Simulation summary

Formula, Space group, Theory, Volume [Å³/atom]
MoNi3Pd4, P-4m2, EAM (force field), 14